{"compound": "tetradymite Bi2STe2", "method": "strained cells' levels (r2SCAN, without spin-orbit coupling)", "hole deformation potential Ξh [eV]": 4.7}
{"compound": "Cd2Hg2Te5Zn", "space_group": "C2", "system": "temperature: 900, bands: hse06, carriers: holes, doping: 19", "method": "strained cells' levels (r2SCAN, without spin-orbit coupling)", "hole deformation potential Ξh [eV]": 2.5}
{"compound": "BeCdSe2", "space_group": "I-42d", "method": "strained cells' levels (r2SCAN, without spin-orbit coupling)", "hole deformation potential Ξh [eV]": 1.1}
{"compound": "BiInTe", "space_group": "Pnma", "system": "temperature: 300, bands: hse06, carriers: holes, doping: 19", "method": "strained cells' levels (r2SCAN, without spin-orbit coupling)", "hole deformation potential Ξh [eV]": 1.9}
{"compound": "Cu2S3SiTeZn", "space_group": "Cm", "method": "strained cells' levels (r2SCAN, without spin-orbit coupling)", "hole deformation potential Ξh [eV]": 1.8}
{"compound": "Be2Sn2AsP3", "space_group": "C2", "method": "strained cells' levels (r2SCAN, without spin-orbit coupling)", "hole deformation potential Ξh [eV]": 2.5}
{"compound": "ZnInGaTe4", "space_group": "I-4", "method": "strained cells' levels (r2SCAN, without spin-orbit coupling)", "hole deformation potential Ξh [eV]": 2.1}
{"compound": "BaBi2OSr3", "space_group": "I4mm", "method": "strained cells' levels (r2SCAN, without spin-orbit coupling)", "hole deformation potential Ξh [eV]": 2.7}